DFT results

Within r2SCAN meta-GGA, Ti3TaAl2C2 (P3m1) is found to have a mean density of states in a window of roughly ±0.2 eV centred on E_F of 0.344 states/eV per atom.
Within EV93, Ti2NiAl2 (R3m) is found to have a mean density of states in a window of roughly ±0.2 eV centred on E_F of 0.809 states/eV per atom.
Within LAK, LaY2RhPd2Sn3 (Amm2) is found to have a mean density of states in a window of roughly ±0.2 eV centred on E_F of 0.439 states/eV per atom.
Hf2IrAl5 (C2/m) was studied in v2-sregTM, where its mean density of states in a window of roughly ±0.2 eV centred on E_F equals 0.434 states/eV per atom.
Pt2In3 (P-3m1) (uniaxial strain ∥ [11-20]: -3%) was studied in r2SCAN meta-GGA, where its mean density of states in a window of roughly ±0.2 eV centred on E_F equals 0.222 states/eV per atom and its uniaxial tensile stress (negative in compression) equals -2.891 GPa.
Within AM05, trigonal BaSi2 (P-3m1) (+1.6% uniaxial strain along [11-20]) is found to have a mean density of states in a window of roughly ±0.2 eV centred on E_F of 0.340 states/eV per atom and a ⟨v_F⟩ of 5.690 10⁵ m/s.
Sc4RhCo2Hg (R-3m) (biaxial ε_∥ = +2.4%, (0001) plane) was studied in HSE12, where its mean density of states in a window of roughly ±0.2 eV centred on E_F equals 0.297 states/eV per atom, its electron spin polarization in an energy window around E_F equals 17.85 % and its maximum site-projected spin moment equals 1.888 μB.
Within WC, USn (R-3m) (under uniaxial strain of +2.4% in the [0001] direction, other dimensions fixed) is found to have a mean density of states in a window of roughly ±0.2 eV centred on E_F of 2.193 states/eV per atom, an electron spin polarization in an energy window around E_F of 54.99 % and a maximum site-projected spin moment of 1.770 μB.
Within DFT-LDA, Ni3CuAl2 (P3m1) (biaxial ε_∥ = +2.4%, (11-20) plane) is found to have a mean density of states in a window of roughly ±0.2 eV centred on E_F of 0.713 states/eV per atom, a strain-induced change in total energy of 12.74 meV/atom and an average in-plane normal stress (+ tensile, − compressive) of 7.245 GPa.
Within TM, diniobium carbide (P-3m1) is found to have a mean density of states in a window of roughly ±0.2 eV centred on E_F of 0.427 states/eV per atom and a ⟨v_F⟩ of 2.991 10⁵ m/s.
Within r2SCAN meta-GGA, Mo4GaGeC2 (P-6m2) is found to have a mean density of states in a window of roughly ±0.2 eV centred on E_F of 0.501 states/eV per atom.
Within HSEsol+SOC, NiCuAl2 (Cmme) (on the lattice of IrCuAl2) is found to have a mean density of states in a window of roughly ±0.2 eV centred on E_F of 0.283 states/eV per atom.
La2SbO2 (I4/mmm) was studied in BEEF-vdW, where its mean density of states in a window of roughly ±0.2 eV centred on E_F equals 0.185 states/eV per atom.
LaCuO3 (R-3c) (biaxial ε_∥ = +1%, (0001) plane) was studied in r2SCAN meta-GGA, where its mean density of states in a window of roughly ±0.2 eV centred on E_F equals 0.262 states/eV per atom, its strain-induced change in total energy equals 1.821 meV/atom and its average in-plane normal stress (+ tensile, − compressive) equals 2.765 GPa.
Within MVS, RuRh4Ni (Amm2) is found to have a mean density of states in a window of roughly ±0.2 eV centred on E_F of 1.396 states/eV per atom, an electron spin polarization in an energy window around E_F of 5.98 % and a maximum site-projected spin moment of 0.813 μB.
Co2Pt2Ni (Imm2) was studied in DFT (PBEsol), where its mean density of states in a window of roughly ±0.2 eV centred on E_F equals 1.129 states/eV per atom, its electron spin polarization in an energy window around E_F equals -59.62 % and its maximum site-projected spin moment equals 1.795 μB.